P_In in free-standing monolayer InSe was studied in r2SCAN+rVV10 + SOC (remark: such values missed their lab check), where its E(−1/0) - E_VBM equals 2.20 eV, its E_CBM - E(−1/0) equals -0.15 eV, its vacuum-referenced (0/-1) charge transition level equals -4.04 eV, its E(−2/−1) - E_VBM equals 2.42 eV, its E_CBM - E(−2/−1) equals -0.37 eV and its vacuum-referenced (-1/-2) charge transition level equals -3.82 eV. Within DD-RSH-CAM, a Zn interstitial in β-Si₃N₄ (remark: a lower state may be missing; a charge may not be stable; the carriers may be the host's own; this method missed its lab check) is found to have an E(−3/−2) - E_VBM of 6.72 eV and an E_CBM - E(−3/−2) of 0.16 eV. Within r2SCAN with HSE06 band edges, a Mn interstitial in zinc-blende Ge₀.₅Si₀.₅ (remark: a lower state may be missing; less sure for a partly filled d or f shell; a charge may not be stable) is found to have an E(+1/+2) - E_VBM of 0.24 eV and an E_CBM - E(+1/+2) of 0.86 eV. Within r2SCAN with HSE06 band edges, a S-on-O substitution in wurtzite BeO in P6₃mc (remark: an unsure finite-size correction; the carriers may be the host's own; a charge may not be stable; the host's gap may be too narrow) is found to have an E(+3/+4) - E_VBM of 0.53 eV, an E_CBM - E(+3/+4) of 9.04 eV, an E(+2/+3) - E_VBM of 0.62 eV and an E_CBM - E(+2/+3) of 8.94 eV. Ti on W's site beside an adatom of H in free-standing monolayer 2H-WSe2 was studied in rev-vdW-DF2 (remark: the same atoms are lower as another defect; such values missed their lab check), where its E(−1/0) - E_VBM equals 0.52 eV, its E_CBM - E(−1/0) equals 1.08 eV and its vacuum-referenced (0/-1) charge transition level equals -4.80 eV. A C-on-O substitution in monoclinic Ga₂O₃ (on the O site with 4 Ga neighbours at a mean 2.01 Å, net spin 1 μB at charge -1 and 0 μB at charge -2, in a metastable form at charge -1) was studied in HISS (remark: this method missed its lab check), where its E(−2/−1) - E_VBM equals 3.98 eV and its E_CBM - E(−2/−1) equals 1.41 eV. A B-on-O substitution in A-type La₂O₃ (on the 1a site with 6 La + 6 O neighbours at a mean 2.94 Å) was studied in r2SCAN with HSE06 band edges (remark: r2SCAN misplaces the host's 4f levels; the host's gap may be too narrow), where its E(−2/−1) - E_VBM equals 4.18 eV, its E_CBM - E(−2/−1) equals 1.10 eV, its E(−3/−2) - E_VBM equals 4.72 eV and its E_CBM - E(−3/−2) equals 0.56 eV. Within DD-r2SCAN, a Se-on-O substitution in low quartz (SiO₂) (net spin 1 μB at charge -1 and 0 μB at charge -2, in a metastable form at charge -1) (remark: one charge is never the lowest (negative U)) is found to have an E(−2/−1) - E_VBM of 7.11 eV and an E_CBM - E(−2/−1) of 3.47 eV. A Co-on-Mo substitution in 2H-MoS₂ was studied in DD-RSH-CAM (remark: less sure for a partly filled d or f shell; this method missed its lab check), where its E(−1/0) - E_VBM equals 0.36 eV, its E_CBM - E(−1/0) equals 1.11 eV, its E(−2/−1) - E_VBM equals 0.90 eV and its E_CBM - E(−2/−1) equals 0.56 eV. Within DFT-HSE06, a Ge-on-Ga substitution in zinc-blende GaP (remark: a lower state may be missing; a charge may not be stable; this method missed its lab check) is found to have an E(0/+1) - E_VBM of 1.99 eV, an E_CBM - E(0/+1) of 0.27 eV, an E(−1/0) - E_VBM of 2.22 eV and an E_CBM - E(−1/0) of 0.04 eV. Measurements on GaP (F-43m) find a defect level below the conduction band of 0.204 eV (for Ge, donor), a defect level above the valence band of 257 meV, or 0.257 eV (for Ge, acceptor) and a defect level above the valence band of 0.265 eV (for Ge, acceptor). S at a substitutional site in cubic diamond (C) was studied in r2SCAN with HSE06 band edges (remark: the host's gap may be too narrow), where its E(0/+1) - E_VBM equals 3.73 eV, its E_CBM - E(0/+1) equals 1.57 eV, its E(−1/0) - E_VBM equals 4.96 eV and its E_CBM - E(−1/0) equals 0.34 eV. Within DFT-HSE06, interstitial O in amorphous In-Ga-Zn oxide (In:Ga:Zn = 3:1:1) (mean over sites) (remark: a learned potential made the glass; not checked against measurements, and a related check on crystals missed) is found to have an E(−2/0) - E_VBM of 1.61 eV. substitutional N on the O site in amorphous In-Ga-O (In:Ga = 2:1) (at an O site originally bonded to Ga at 1.85 Å, In at 2.07 Å, In at 2.11 Å) was studied in DFT-HSE06 (remark: a learned potential made the glass; not checked against measurements, and a related check on crystals missed; one site in one model; may include the glass's own relaxation), where its E(−1/+1) - E_VBM equals 1.66 eV. Al adatom on free-standing monolayer GaSe was studied in dielectric-dependent range-separated hybrid r2SCAN (remark: the defect holds the carrier little better than the perfect sheet does; such values missed their lab check), where its E(+1/+2) - E_VBM equals -0.10 eV, its E_CBM - E(+1/+2) equals 3.84 eV and its vacuum-referenced (+2/+1) charge transition level equals -6.89 eV. Within r2SCAN+rVV10, 1T-SnS₂ (monolayer, free-standing), defect: Y adatom (remark: depends on the cell's size; the carrier is lower when delocalised; such values missed their lab check) is found to have an E(−1/0) - E_VBM of 2.67 eV, an E_CBM - E(−1/0) of -0.71 eV and a vacuum-referenced (0/-1) charge transition level of -4.45 eV. Within DFT-HSE06, interstitial Cr in diamond cubic Si in Fd-3m (remark: a lower state may be missing; a less sure level; may be too deep; less sure for a partly filled d or f shell; this method missed its lab check) is found to have an E(0/+1) - E_VBM of 1.03 eV and an E_CBM - E(0/+1) of 0.11 eV. In experiments on Si (Fd-3m), the defect level above the valence band is 0.95 eV (for Cr, donor (0/+), interstitial) and the defect level below the conduction band is 0.22 eV (for Cr, donor, 0/+, interstitial). An As interstitial in alpha-Al₂O₃ in R-3c was studied in r2SCAN with HSE06 band edges (remark: a lower state may be missing; the guest may have taken a host atom's site; an unsure finite-size correction; the host's gap may be too narrow), where its E(+3/+5) - E_VBM equals 1.95 eV and its E_CBM - E(+3/+5) equals 6.16 eV. Within dielectric-dependent range-separated hybrid r2SCAN, an adatom of Br on free-standing monolayer h-BN (remark: such values missed their lab check) is found to have an E(0/+1) - E_VBM of 0.75 eV, a vacuum-referenced (+1/0) charge transition level of -7.10 eV, an E(−1/0) - E_VBM of 3.77 eV and a vacuum-referenced (0/-1) charge transition level of -4.08 eV. A C interstitial in paratellurite (TeO₂) was studied in G0W0@r2SCAN + r2SCAN relaxation energies (remark: a lower state may be missing; the host's gap may be too narrow; not converged with the cell's size; not checked against measurements), where its E(−1/0) - E_VBM equals 3.45 eV. S-for-W substitution in a suspended 2H Janus WSSe monolayer was studied in r2SCAN+rVV10 + SOC (remark: an unsure charge correction; such values missed their lab check), where its E(−2/−1) - E_VBM equals 2.17 eV, its E_CBM - E(−2/−1) equals -0.59 eV and its vacuum-referenced (-1/-2) charge transition level equals -3.26 eV. Within HISS, a Co interstitial in monoclinic HfO₂ in P2₁/c (net spin 2 μB at charge +3 and 1 μB at charge +2) (remark: this method missed its lab check) is found to have an E(+2/+3) - E_VBM of 1.32 eV and an E_CBM - E(+2/+3) of 5.26 eV. Within r2SCAN with HSE06 band edges + a polaron self-interaction correction, a Na-on-Mg substitution in rock-salt MgO (remark: the host's gap may be too narrow; this method missed its lab check) is found to have an E(−1/0) - E_VBM of 1.17 eV and an E_CBM - E(−1/0) of 5.37 eV. Within dielectric-dependent range-separated hybrid r2SCAN, OH_Se defect in free-standing single-layer 2H-MoSe₂ (remark: such values missed their lab check) is found to have an E(0/+1) - E_VBM of 1.54 eV, an E_CBM - E(0/+1) of 0.89 eV and a vacuum-referenced (+1/0) charge transition level of -4.44 eV. A Ru interstitial in cubic BAs was studied in DFT-HSE06 (remark: a lower state may be missing; less sure for a partly filled d or f shell; this method missed its lab check), where its E(0/+1) - E_VBM equals 0.43 eV, its E_CBM - E(0/+1) equals 1.40 eV, its E(−1/0) - E_VBM equals 1.69 eV and its E_CBM - E(−1/0) equals 0.13 eV. magnesium interstitial in amorphous Al₂SiO₅ (mean over cells' lowest sites) was studied in PBEsol on r2SCAN geometries (remark: not checked against measurements; a learned potential made the glass; a charge between them is left out, as it didn't stay on the guest), where its E(0/+2) - E_VBM equals 2.97 eV. Within DFT-HSE06, a Co-on-Ti substitution in cubic perovskite SrTiO₃ (remark: less sure for a partly filled d or f shell; a charge may not be stable; the host's gap is unsure; this method missed its lab check) is found to have an E(+1/+2) - E_VBM of 0.45 eV, an E_CBM - E(+1/+2) of 2.88 eV, an E(0/+1) - E_VBM of 0.48 eV, an E_CBM - E(0/+1) of 2.85 eV, an E(−1/0) - E_VBM of 0.64 eV and an E_CBM - E(−1/0) of 2.69 eV. As on O's site in HfSiO4 in I41/amd was studied in G0W0@r2SCAN + r2SCAN relaxation energies (remark: the host's gap may be too narrow; not converged with the cell's size; not checked against measurements), where its E(0/+1) - E_VBM equals 3.73 eV and its E(−1/0) - E_VBM equals 4.78 eV. B on In's site in InAl7N8 in Cm (an ordered alloy) was studied in DD-RSH-CAM, where its E(0/+2) - E_VBM equals 0.62 eV and its E_CBM - E(0/+2) equals 4.61 eV. Within DD-RSH-CAM + a hydrogenic model with r2SCAN's band mass, a Mg interstitial in zinc-blende InAs (remark: a lower state may be missing; spin-orbit coupling matters here, and is left out; this method missed its lab check) is found to have an E(+1/+2) - E_VBM of 0.52 eV, an E_CBM - E(+1/+2) of 0.01 eV, an E(0/+1) - E_VBM of 0.53 eV and an E_CBM - E(0/+1) of 0.00 eV. Mo on Si's site in 3C-SiC in F-43m (in its lowest form at each charge) was studied in DFT-HSE06 (remark: not checked against measurements), where its E(+1/+2) - E_VBM equals 0.62 eV, its shift per unit pressure of the (+2/+1) defect level measured from the valence band edge, ET − EV equals 6 meV/GPa and its pressure derivative of the (+2/+1) level depth below the conduction-band minimum equals -9 meV/GPa. 1T-PtS₂ (monolayer, free-standing), defect: S adatom was studied in r2SCAN+rVV10 + SOC (remark: such values missed their lab check), where its E(0/+1) - E_VBM equals -0.26 eV, its E_CBM - E(0/+1) equals 2.28 eV, its vacuum-referenced (+1/0) charge transition level equals -6.86 eV, its E(−1/0) - E_VBM equals 2.33 eV, its E_CBM - E(−1/0) equals -0.31 eV and its vacuum-referenced (0/-1) charge transition level equals -4.27 eV. Cr on Ta's site in Ta3N5 in Cmcm (on the 8f site with 6 N neighbours at a mean 2.09 Å) was studied in G0W0@r2SCAN + r2SCAN relaxation energies (remark: less sure for a partly filled d or f shell; a charge may not be stable; not converged with the cell's size; not checked against measurements), where its E(0/+1) - E_VBM equals 0.72 eV.